Computed values

clean Ru(0001), H2O adsorbed on a full inhibitor layer of hexafluoroacetylacetone (enol) (bound by Hhfac → C5HO2F6* + ½ H2; 2.5 per nm²), in-plane cell area 1.57 nm² by r2SCAN+rVV10 (remark: this method missed its lab check on layers' densities and losses; includes a rearrangement of the surface) => adsorption energy for molecular (undissociated) adsorption, negative if favorable -0.78 eV
a-HfO2 slab with 6.7 surface OH per nm², methoxo(methyl)bis(methylcyclopentadienyl)hafnium adsorbed on a full inhibitor layer of acetylacetone (enol) (bound by Hacac + OH* → C5H7O2* + H2O; 3.3 per nm²), less one molecule per cell,, in-plane cell area 1.19 nm² by r2SCAN+rVV10 (remark: not checked against measurements; one patch of a glass that a learned potential made) => adsorption energy for molecular (undissociated) adsorption, negative if favorable -0.86 eV
methylated amorphous SiO2 with 2.8 Si-CH3/nm² and 1.4 OH/nm² (model of SiOCH), pentakis(dimethylamido)tantalum adsorbed on a full inhibitor layer of (dimethylamino)trimethylsilane (bound by SiMe3(NMe2) + H* → SiC3H9* + C2H7N; 0.7 per nm²), in-plane cell area 1.45 nm² by optB88-vdW//r2SCAN+rVV10 (remark: not checked against measurements; one patch of a glass that a learned potential made; the slab may have a lower form) => adsorption energy for molecular (undissociated) adsorption, negative if favorable -1.11 eV
amorphous MoO3 with 4.1 OH per nm² (a model of molybdenum's native oxide), dichlorobis(cyclopentadienyl)hafnium adsorbed, 1.46 nm² cell by optB88-vdW//r2SCAN+rVV10 (remark: not checked against measurements; one patch of a glass that a learned potential made) => adsorption energy for molecular (undissociated) adsorption, negative if favorable -1.17 eV
β-Si3N4(0001) with 6.0 × 10¹⁴ cm⁻² OH and 6.0 × 10¹⁴ cm⁻² NH, (1-ethyl-1,4-cyclohexadiene)(ethylbenzene)ruthenium adsorbed, in-plane cell area 1.50 nm² by rev-vdW-DF2//r2SCAN+rVV10 (remark: not checked against measurements; the slab has a lower form) => adsorption energy for molecular (undissociated) adsorption, negative if favorable -0.76 eV
clean W(110), MoCl5 adsorbed on a full inhibitor layer of (dimethylamino)dimethyl(octyl)silane (bound by SiMe2(nOct)(NMe2) → SiC11H26N* + CH3*; 1.3 per nm²), in-plane cell area 1.48 nm² by rev-vdW-DF2//r2SCAN+rVV10 (remark: not checked against measurements; the inhibitors move aside, over an unknown barrier) => adsorption energy for molecular (undissociated) adsorption, negative if favorable -5.38 eV
a-Al2O3 slab with 7.2 surface OH per nm², bis(cyclopentadienyl)dihydridomolybdenum adsorbed on a full inhibitor layer of acetylacetone (enol) (bound by Hacac + OH* → C5H7O2* + H2O; 3.6 per nm²), in-plane cell area 1.11 nm² by rev-vdW-DF2//r2SCAN+rVV10 (remark: not checked against measurements; one patch of a glass that a learned potential made; the slab has a lower form) => adsorption energy for molecular (undissociated) adsorption, negative if favorable -0.57 eV
amorphous WO3 slab with a surface OH density of 4.1 per nm², modeling the native oxide on tungsten, (benzene)(1,3-cyclohexadiene)ruthenium adsorbed, in-plane cell area 1.46 nm² by rev-vdW-DF2//r2SCAN+rVV10 (remark: not checked against measurements; one patch of a glass that a learned potential made) => adsorption energy for molecular (undissociated) adsorption, negative if favorable -0.86 eV